- diamond (100) surface, initially bare with (2×1) symmetric dimers, with 11.9 × 10¹⁴ Cl atoms/cm² adsorbed, surface unit cell of 1.01 nm²: r2SCAN+rVV10 (remark: r2SCAN+rVV10's magnetism here may be an artefact) N_broken (back bonds, per cell) 0
- H adsorbed on clean GaN(10-10), coverage 18.3 nm⁻², surface unit cell of 0.99 nm²: r2SCAN+rVV10 (remark: a rebuilt layer, which a real surface needn't reach) N_broken (back bonds, per cell) 4
- initially bare Ag(111), after adsorbing 10.4 F per nm², 0.86 nm² cell: r2SCAN+rVV10 (remark: a rebuilt layer, which a real surface needn't reach) N_broken (back bonds, per cell) 11
- initially clean Si(111)-(2×2) adatom–rest-atom surface after adsorption of 3.9 I atoms per nm², surface unit cell of 1.53 nm²: r2SCAN+rVV10 (remark: a rebuilt layer, which a real surface needn't reach) N_broken (back bonds, per cell) 6
- initially bare Nb(110), after adsorbing 6.5 O per nm², 0.92 nm² cell: r2SCAN+rVV10 N_broken (back bonds, per cell) 0
- Au(100) slab, initially bare, with I surface coverage of 0.7 atoms per square nanometre, surface unit cell of 1.34 nm²: r2SCAN+rVV10 N_broken (back bonds, per cell) 0
- tetragonal SrTiO3(001) (TiO2 termination), clean at the outset, after O→Cl exchange of 2.5 O per nm² with 2 Cl per O removed, surface unit cell of 1.21 nm²: r2SCAN+rVV10 N_broken (back bonds, per cell) 0
- Pd(111) slab, initially bare, with F surface coverage of 5.1 atoms per square nanometre, surface unit cell of 0.79 nm²: r2SCAN+rVV10 (remark: its electronic state is in doubt; r2SCAN+rVV10's magnetism here may be an artefact) N_broken (back bonds, per cell) 0
- β-phase Si3N4(0001) with 6.0 OH and 6.0 NH per nm² and 1.3 HCl per nm² adsorbed on it, surface unit cell of 1.50 nm²: r2SCAN+rVV10 (remark: a rebuilt layer, which a real surface needn't reach; the starting surface has a lower form) N_broken (back bonds, per cell) 2
- a-Si2N2O bearing 1.7 NH2, 3.4 OH and 3.4 NH nm⁻², after adsorption of 3.4 HF nm⁻², surface unit cell of 1.18 nm²: r2SCAN+rVV10 (remark: a rebuilt layer, which a real surface needn't reach; one patch of a glass that a learned potential made; the starting surface has a lower form) N_broken (back bonds, per cell) 8
- initially bare InP(110), after adsorbing 2.7 I per nm², 1.47 nm² cell: r2SCAN+rVV10 (remark: a rebuilt layer, which a real surface needn't reach) N_broken (back bonds, per cell) 4
- Co(0001) slab, initially bare, with H surface coverage of 1.6 atoms per square nanometre, surface unit cell of 0.63 nm²: r2SCAN+rVV10 N_broken (back bonds, per cell) 0